Computed values

| crystal | space group | case | lab value | theory | remark | result |
|---|---|---|---|---|---|---|
| fluorite calcium fluoride | - | (311)-oriented surface, 6.5 Å slab | bulk CaF2 (fluorite, Fm-3m): smallest direct gap = 11.7 eV (single crystal, Γ15-Γ1 interband transition, above exciton peak, reflection spectra) | PBEsol | - | calculated lowest direct bandgap 6.305 eV |
| hexagonal As1 P1 Sc2 | P6₃/mmc | neutral scandium-site vacancy, 32-atom cell, chemical potentials of the pure elements | - | BEEF-vdW | doubtful: it includes the strain energy of another functional's geometry | formation enthalpy 5.31 eV |
| Ag5Al2 | I4/mmm | (110) surface, 10.8 Å film | - | r2SCAN | - | mean NN distance 2.731 Å; slab thickness between the outermost nuclei 8.689 Å; minimum interatomic distance 2.686 Å |
| hexagonal Al1 Co1 U1 | P-62m | - | - | SevenNet-l3i5 (machine-learned potential) | - | average volume per atom 16.6 Å3/atom |
| orthorhombic Al1 B4 Cr1 Fe2 | Pmmm | germanium at the aluminum position, 1-in-4 replacement | - | PET-OMat-S (machine-learned potential) | - | substitution energy E_sub 1.60 eV |
| monoclinic Ru2 Si1 | C2/m | (100)-oriented surface, 4.9 Å slab | - | r2SCAN | - | surface energy γ 2.84 J m-2 |
| monoclinic F5 Mg1 Mo1 | C2/c | calcium at the magnesium position, 1-in-4 replacement | - | r2SCAN | not the ground state | total spin magnetic moment of the cell 12 Bohr magnetons; highest spin moment of any atom 1.962 Bohr magnetons |
| hexagonal Sc3 Sn5 | P-62m | - | - | PBEsol | - | average volume per atom 23.5 Å3/atom |